Calculated properties

InMg₅ (Amm2) / r2SCAN meta-GGA (remark: metallic, and in good metals electrons carry most of the heat) / bulk over shear modulus 2.32 / longitudinal sound speed 4.79 km/s / transverse sound speed 2.51 km/s / mean sound speed 2.80 km/s / Debye temperature 295 K / minimum lattice thermal conductivity 0.68 W/(m K)
AsCdCl₆Cs (P312) / r²SCAN+rVV10 / distance to the next valence band 0.64 eV